Calculated properties

Cr8Fe (space group I4/mmm) was studied in DFT (r2SCAN), where its largest magnetic moment from the spin density integrated over an atomic sphere equals 2.46 Bohr magnetons. Within DFT (r2SCAN), Np2PuO6 (space group No. 71) is found to have a volume of 13.3 A^3/atom. Within DFT (r2SCAN), Sr2Au6SiAs (space group Pmmn) is found to have a mean Bader atomic volume of strontium of 19.5 Å³, a mean Bader atomic volume of gold of 26.3 Å³, a mean Bader atomic volume of silicon of 11.6 Å³ and a mean Bader atomic volume of arsenic of 19.8 Å³. LaIrGa (space group No. 189) was studied in DFT (r2SCAN), where its volume equals 20.9 A^3/atom. Ti6MoFe5 (space group Cmmm) was studied in DFT (r2SCAN), where its mean Bader atomic volume of titanium equals 10.2 Å³, its mean Bader atomic volume of molybdenum equals 20.0 Å³ and its mean Bader atomic volume of iron equals 16.9 Å³. HfTiInC (space group No. 186) was studied in DFT (r2SCAN), where its number of electrons in occupied 5d states per Hf atom equals 3.0, its number of electrons in occupied 3d states per Ti atom equals 2.8, its Ti 3d-band center vs. E_F (occupied states) equals -2.17 eV, its number of electrons in occupied 5s states per In atom equals 1.2, its In 5s-band center vs. E_F (occupied states) equals -5.40 eV and its number of electrons in occupied 5p states per In atom equals 2.3. Y2Fe3Ge4 (space group No. 64) was studied in DFT (r2SCAN), where its magnetization M equals 0.00 μB/atom. Sr2ZnSbP (space group No. 11) was studied in r2SCAN+rVV10, where its effective mass of holes in the b direction equals 0.099 m₀, its effective mass of holes at 8° to the c-axis equals 0.66 m₀ and its hole effective mass at 8° from the normal to the bc plane equals 0.99 m₀. CaRh2GeSi (space group No. 107) was studied in DFT (r2SCAN), where its number of electrons in occupied 4d states per Rh atom equals 8.5, its Rh 4d-band center vs. E_F (occupied states) equals -3.19 eV, its number of electrons in occupied 4s states per Ge atom equals 1.5, its Ge 4s-band center vs. E_F (occupied states) equals -9.30 eV, its number of electrons in occupied 4p states per Ge atom equals 3.0 and its Ge 4p-band center vs. E_F (occupied states) equals -3.66 eV. Within DFT (r2SCAN), K2UO3S (space group No. 71) is found to have a VB1–VB2 splitting of 0.00 eV. Within DFT (r2SCAN), PdAu2Zn2 (space group No. 166) is found to have a Re ε_r at 633 nm wavelength of -14 and an imaginary part of the dielectric constant at a wavelength of 633 nm of 12. Within DFT (r2SCAN), Ca2Ag3Ga2 (space group No. 12) is found to have an electric field gradient V_zz at Ca of 1.08 ×10²¹ V/m², an EFG asymmetry parameter η at the Ca site of 0.15, an absolute value of eQV_zz/h at the calcium nucleus of 1.06 MHz, a highest ν_NQR(Ca) of 0.227 MHz, an electric field gradient V_zz at Ga of -2.62 ×10²¹ V/m² and an EFG asymmetry parameter η at the Ga site of 0.69.